{"compound": "gallium(III) nitride", "system": "arsenic–arsenic defect pair (As(N)–As(N)), charge +1, spin 1/2, about Cs symmetry, nucleus: Ga with 2 N at 1.87 Å and 2 As at 2.29 Å, 2.29 Å from the atom with the most spin", "method": "HSE06 hybrid DFT", "⁶⁹Ga quadrupolar coupling constant C_Q [MHz]": -41.2, "EFG asymmetry parameter η": 0.88, "atomic spin population (Voronoi partitioning) [electrons]": 0.061, "PAW-sphere s spin population of the atom [electrons]": -0.001, "N_p↑ − N_p↓ in the atom's PAW sphere [electrons]": 0.040, "d-orbital spin population in the atom's PAW sphere [electrons]": 0.013}